Ba2PtZn2(20-1) surface (space group C2/m), top layer Zn, then Ba | r2SCAN | surface energy 0.42 J/m²